Calculated properties

1. Cu (111), bare, reaction MoF6 → MoF5* + F*, at a gas pressure of 10 Pa, in a 0.88 nm² simulation cell: transition-state theory on rev-vdW-DF2//r2SCAN+rVV10 (remark: this method missed its lab check on sticking probabilities) activation energy of the reaction from the adsorbed state, from the local Arrhenius slope at 250 °C 1.18 eV, log10[k(250 °C)/s⁻¹] for the adsorbed precursor state reacting 0.6, decadic logarithm of the reverse reaction rate constant, k in s⁻¹, at 250 °C 10.8, log10 of the site-normalised forward rate (s⁻¹) at 250 °C, reverse step neglected -3.6
2. a-HfO2 with an OH site density of 6.7 sites/nm², reaction [C5H7O2]* + HfCl4 → Cl* + [C5H7O2]HfCl3* at a full inhibitor layer of acetylacetone (enol) (bound by Hacac + OH* → C5H7O2* + H2O; 3.3 per nm²), at a gas pressure of 10 Pa, in a 1.19 nm² simulation cell: transition-state theory on rev-vdW-DF2//r2SCAN+rVV10 (remark: not checked against measurements; from a constrained structure, not a true saddle; one patch of a glass that a learned potential made; the top may be a constrained point on the way into the layer; with estimated vibrations) activation energy of the reaction from the adsorbed state, from the local Arrhenius slope at 250 °C 0.20 eV, log10[k(250 °C)/s⁻¹] for the adsorbed precursor state reacting 11.5, log10 of the site-normalised forward rate (s⁻¹) at 250 °C, reverse step neglected 0.5
3. a-SiO2 with an OH site density of 4.1 sites/nm², reaction O-[C3H9Si]* + AlCl3 → O-AlCl2* + [C3H9Si]Cl at a full inhibitor layer of (dimethylamino)trimethylsilane (bound by SiMe3(NMe2) + H* → SiC3H9* + C2H7N; 2.8 per nm²), at a gas pressure of 10 Pa, in a 1.45 nm² simulation cell: transition-state theory on HSE06-D3(BJ)//r2SCAN+rVV10 (remark: not checked against measurements; one patch of a glass that a learned potential made; the slab has a lower form; with estimated vibrations) activation energy of the reaction from the adsorbed state, from the local Arrhenius slope at 250 °C 1.32 eV, log10[k(250 °C)/s⁻¹] for the adsorbed precursor state reacting 0.0, decadic logarithm of the reverse reaction rate constant, k in s⁻¹, at 250 °C 5.4, log10 of the fraction of impinging molecules that react at 250 °C -8.6
4. Mo (110), bare, reaction BuPO3H2 → O2P(OH)Bu* + H* (by O-H scission; BuPO3H2 = butylphosphonic acid), at a gas pressure of 10 Pa, in a 1.12 nm² simulation cell: transition-state theory on optB88-vdW//r2SCAN+rVV10 (remark: r2SCAN+rVV10 missed its lab check on sticking probabilities) activation energy of the reaction from the adsorbed state, from the local Arrhenius slope at 250 °C 0.03 eV, log10[k(250 °C)/s⁻¹] for the adsorbed precursor state reacting 12.6, decadic logarithm of the reverse reaction rate constant, k in s⁻¹, at 250 °C -3.8, log10 of the fraction of impinging molecules that react at 250 °C 0.0
5. amorphous Al2O3 with 7.2 OH per nm², reaction [C4H9O3P]H* + Ru(EtCp)2 → [C4H9O3P]Ru(EtCp)* + EtCpH (Ru(EtCp)2 = bis(ethylcyclopentadienyl)ruthenium) at a full inhibitor layer of butylphosphonic acid (bound by BuPO3H2 + OH* → PC4H10O3* + H2O; 5.4 per nm²), 1.11 nm² cell, gas at 10 Pa: transition-state theory on r2SCAN+rVV10 (remark: not checked against measurements; an unconfirmed saddle; one patch of a glass that a learned potential made; the reference layer relaxed to a lower form; the slab has a lower form; with estimated vibrations) activation energy of the reaction from the adsorbed state, from the local Arrhenius slope at 250 °C 3.59 eV, log10 of the prefactor of the reaction from the adsorbed state in s⁻¹ at 250 °C 11.9, log10[k(250 °C)/s⁻¹] for the adsorbed precursor state reacting -22.7, decadic logarithm of the reverse reaction rate constant, k in s⁻¹, at 250 °C 7.5, log10 of the fraction of impinging molecules that react at 250 °C -35.0
6. W (110), bare, reaction Hf(NMe2)4 → Hf(NMe2)3* + NMe2* (Hf(NMe2)4 = tetrakis(dimethylamido)hafnium) at a full inhibitor layer of trichloro(propyl)silane (bound by Si(nPr)Cl3 → SiC3H7* + 3 Cl*; 1.3 per nm²), at a gas pressure of 10 Pa, in a 1.48 nm² simulation cell: transition-state theory on rev-vdW-DF2//r2SCAN+rVV10 (remark: not checked against measurements; from a constrained structure, not a true saddle; the inhibitors move aside, over an unknown barrier; with estimated vibrations) activation energy of the reaction from the adsorbed state, from the local Arrhenius slope at 250 °C 0.38 eV, log10[k(250 °C)/s⁻¹] for the adsorbed precursor state reacting 9.2, decadic logarithm of the reverse reaction rate constant, k in s⁻¹, at 250 °C 4.0, log10 of the site-normalised forward rate (s⁻¹) at 250 °C, reverse step neglected 1.5
7. amorphous Si3N4 with 4.3 NH2 and 4.3 NH per nm², reaction NH2* + CF3COOH → O2CCF3* + NH3, 1.16 nm² cell, gas at 10 Pa: transition-state theory on ωB97M-V//r2SCAN+rVV10 (remark: r2SCAN+rVV10 missed its lab check on sticking probabilities; its edge-sharing tetrahedra may be unusually reactive; one patch of a glass that a learned potential made; the slab has a lower form) activation energy of the reaction from the adsorbed state, from the local Arrhenius slope at 250 °C 0.57 eV, log10[k(250 °C)/s⁻¹] for the adsorbed precursor state reacting 7.0, decadic logarithm of the reverse reaction rate constant, k in s⁻¹, at 250 °C 2.8, log10 of the fraction of impinging molecules that react at 250 °C -2.2
8. Ru (0001), bare, reaction SiMe2(tBu)(NMe2) → C8H20NSi* + H* (by C-H scission; SiMe2(tBu)(NMe2) = (tert-butyl)(dimethylamino)dimethylsilane), at a gas pressure of 10 Pa, in a 1.01 nm² simulation cell: transition-state theory on rev-vdW-DF2//r2SCAN+rVV10 (remark: this method missed its lab check on sticking probabilities) activation energy of the reaction from the adsorbed state, from the local Arrhenius slope at 250 °C 0.25 eV, log10[k(250 °C)/s⁻¹] for the adsorbed precursor state reacting 10.1, decadic logarithm of the reverse reaction rate constant, k in s⁻¹, at 250 °C 2.2, log10 of the fraction of impinging molecules that react at 250 °C -0.7
9. TiN (100), bare, reaction GaMe3 → C3H8Ga* + H* (by C-H scission, on the surface's metal atoms; GaMe3 = trimethylgallium), at a gas pressure of 10 Pa, in a 1.16 nm² simulation cell: transition-state theory on optB88-vdW//r2SCAN+rVV10 (remark: r2SCAN+rVV10 missed its lab check on sticking probabilities) activation energy of the reaction from the adsorbed state, from the local Arrhenius slope at 250 °C 1.69 eV, log10[k(250 °C)/s⁻¹] for the adsorbed precursor state reacting -3.5, decadic logarithm of the reverse reaction rate constant, k in s⁻¹, at 250 °C 5.6, log10 of the fraction of impinging molecules that react at 250 °C -10.5